First-principles data

With optB88-vdW, we obtain for the (010) surface of Pb4SnS3Te2 (I4mm) (9.3 Å film) (remark: doubtful: it includes the strain energy of another functional's geometry) a γ_surf of 0.35 J/m2.